{"compound": "Al", "space_group": "Fm-3m", "system": "Ti-N pair (Ti on Al's site and interstitial N), 108-site supercell, 1.92 Å apart, sharing 3 host neighbours, N beside 3 Al", "method": "r2SCAN", "closest N-Al contact [Å]": 1.85}
{"compound": "cubic OsAl", "space_group": "#221", "system": "diffusion of interstitial nitrogen, at the highest-energy saddle point for 3D diffusion, N coordinated by 3 Al and 2 Os", "method": "r2SCAN", "closest N-Al contact [Å]": 1.79, "closest N-Os contact [Å]": 1.90, "separation of the nitrogen atom from the closest ideal N-neighboring aluminum lattice site [Å]": 1.48, "site-to-site distance d for the N jump [Å]": 2.12}